Simulation summary

monoclinic HfO2 in P21/c, O interstitial (O_i), charge -1, spin 1/2, about C1 symmetry, nucleus: Hf with 8 O at 2.05 to 2.32 Å, 2.18 Å from the atom with the most spin
functional: HSE06
remark: this charge is never the stable one; the isotropic part lacks core polarization
isotropic hyperfine coupling constant of ¹⁷⁷Hf: -21.2 MHz
¹⁷⁷Hf anisotropic hyperfine parameter b (A∥ = a + 2b): -0.66 MHz

ordered Hf0.5Zr0.5O2 in Pc, C at the O position (C_O), polar orthorhombic phase, Hf and Zr in alternate (001) planes, charge -1, spin 1/2, on the O site with 2 Hf and 2 Zr at a mean 2.19 Å, about C1 symmetry, nucleus: Hf with 6 O at 2.08 to 2.31 Å and 1 C at 2.23 Å, 2.23 Å from the atom with the most spin
functional: HSE06
remark: this charge is never the stable one; the isotropic part lacks core polarization
isotropic hyperfine coupling constant of ¹⁷⁷Hf: 79.1 MHz
¹⁷⁷Hf anisotropic hyperfine parameter b (A∥ = a + 2b): 11.6 MHz

HfSiO4 in I41/amd, oxygen–silicon divacancy (Vac_O–Vac_Si), charge -3, spin 1/2, about Cs symmetry, nucleus: Hf with 7 O at 1.98 to 2.37 Å, 3.64 Å from the atom with the most spin
functional: DD-PBE0 on HSE06 geometries
remark: hardly checked against measurements for such a metal; the orbital term is left out, and may be large; the isotropic part lacks core polarization
isotropic hyperfine coupling constant of ¹⁷⁷Hf: 95.3 MHz
¹⁷⁷Hf anisotropic hyperfine parameter b (A∥ = a + 2b): 7.41 MHz